{"compound": "gas-phase reaction WO3 → WO2 + O", "method": "a collision-limit estimate on ωB97M-V//PBE0-D3(BJ)", "remark": "not checked against measurements; spin-contaminated", "maximum possible log10 k∞ at 200 °C, k∞ in s⁻¹": -45.9, "maximum possible log10 k∞ at 300 °C, k∞ in s⁻¹": -34.8, "maximum possible log10 k∞ at 400 °C, k∞ in s⁻¹": -27.1}
{"compound": "gas-phase reaction SiHMe3 → SiMe3 + H", "method": "a collision-limit estimate on r²SCAN-D4//PBE0-D3(BJ)", "remark": "not checked against measurements", "maximum possible log10 k∞ at 200 °C, k∞ in s⁻¹": -24.6, "maximum possible log10 k∞ at 300 °C, k∞ in s⁻¹": -17.3, "maximum possible log10 k∞ at 400 °C, k∞ in s⁻¹": -12.2}
{"compound": "gas-phase reaction GaMe2(Me-amd) → GaMe(Me-amd) + Me", "system": "Me-amd: N,N'-dimethylacetamidinato", "method": "a collision-limit estimate on ωB97M(2)//PBE0-D3(BJ)", "remark": "not checked against measurements", "maximum possible log10 k∞ at 200 °C, k∞ in s⁻¹": -17.7, "maximum possible log10 k∞ at 300 °C, k∞ in s⁻¹": -11.4, "maximum possible log10 k∞ at 400 °C, k∞ in s⁻¹": -6.9}
{"compound": "the gas-phase reaction Nb(NtBu)(NEt2)3 → Nb(NtBu)(NEt2)2 + NEt2", "method": "a collision-limit estimate on PBE0-D3(BJ)", "remark": "not checked against measurements", "maximum possible log10 k∞ at 200 °C, k∞ in s⁻¹": -16.2, "maximum possible log10 k∞ at 300 °C, k∞ in s⁻¹": -9.7, "maximum possible log10 k∞ at 400 °C, k∞ in s⁻¹": -5.1}
{"compound": "gas-phase reaction Rh(C5Me5)(chd) → Rh(chd) + C5Me5", "system": "chd: 1,3-cyclohexadiene", "method": "a collision-limit estimate on ωB97M(2)//PBE0-D3(BJ)", "remark": "not checked against measurements; far from the other functionals; a structure keeps a stray imaginary mode", "maximum possible log10 k∞ at 200 °C, k∞ in s⁻¹": -32.0, "maximum possible log10 k∞ at 300 °C, k∞ in s⁻¹": -22.7, "maximum possible log10 k∞ at 400 °C, k∞ in s⁻¹": -16.1}
{"compound": "gas-phase reaction ScCp2F → ScCp2 + F", "method": "a collision-limit estimate on PBE0-D3(BJ)", "remark": "not checked against measurements", "maximum possible log10 k∞ at 200 °C, k∞ in s⁻¹": -49.3, "maximum possible log10 k∞ at 300 °C, k∞ in s⁻¹": -37.7, "maximum possible log10 k∞ at 400 °C, k∞ in s⁻¹": -29.6}
{"compound": "gas-phase reaction Sc(NCO)3 → Sc(NCO)2 + NCO", "method": "a collision-limit estimate on PBE0-D3(BJ)", "remark": "not checked against measurements", "maximum possible log10 k∞ at 200 °C, k∞ in s⁻¹": -36.5, "maximum possible log10 k∞ at 300 °C, k∞ in s⁻¹": -26.9, "maximum possible log10 k∞ at 400 °C, k∞ in s⁻¹": -20.0}
{"compound": "gas-phase reaction NbFCl4 → NbCl4 + F", "method": "a collision-limit estimate on PBE0-D3(BJ)", "remark": "not checked against measurements", "maximum possible log10 k∞ at 200 °C, k∞ in s⁻¹": -29.8, "maximum possible log10 k∞ at 300 °C, k∞ in s⁻¹": -21.6, "maximum possible log10 k∞ at 400 °C, k∞ in s⁻¹": -15.8}
{"compound": "the gas-phase reaction In(CF3)Cl2 → InCl2 + CF3", "method": "a collision-limit estimate on CCSD(T)//PBE0-D3(BJ)", "remark": "not checked against measurements", "maximum possible log10 k∞ at 200 °C, k∞ in s⁻¹": -7.0, "maximum possible log10 k∞ at 300 °C, k∞ in s⁻¹": -2.6, "maximum possible log10 k∞ at 400 °C, k∞ in s⁻¹": 0.4}
{"compound": "the gas-phase reaction [InCl3]2 → 2 InCl3", "method": "a collision-limit estimate on ωB97M(2)//PBE0-D3(BJ)", "remark": "not checked against measurements", "maximum possible log10 k∞ at 200 °C, k∞ in s⁻¹": 4.2, "maximum possible log10 k∞ at 300 °C, k∞ in s⁻¹": 6.7, "maximum possible log10 k∞ at 400 °C, k∞ in s⁻¹": 8.5}
{"compound": "gas-phase reaction Co(dmap)3 → Co(dmap)2 + dmap", "system": "dmap: 1-dimethylamino-2-propoxo", "method": "a collision-limit estimate on ωB97M(2)//PBE0-D3(BJ)", "remark": "not checked against measurements; a ground state's spin is unsure", "maximum possible log10 k∞ at 200 °C, k∞ in s⁻¹": 3.0, "maximum possible log10 k∞ at 300 °C, k∞ in s⁻¹": 6.2, "maximum possible log10 k∞ at 400 °C, k∞ in s⁻¹": 8.4}
{"compound": "gas-phase reaction InF3 → InF2 + F", "method": "a collision-limit estimate on ωB97M(2)//PBE0-D3(BJ)", "remark": "not checked against measurements", "maximum possible log10 k∞ at 200 °C, k∞ in s⁻¹": -29.5, "maximum possible log10 k∞ at 300 °C, k∞ in s⁻¹": -21.3, "maximum possible log10 k∞ at 400 °C, k∞ in s⁻¹": -15.6}